First-principles data

r²SCAN+rVV10 run on vanadium(IV) telluride (P6_3mc, No. 186), biaxially strained by +1.5% in the (0001) plane (remark: doubtful) finished: energy relative to the unstrained cell = 1.941 meV/atom, mean in-plane stress, positive in tension = 0.846 GPa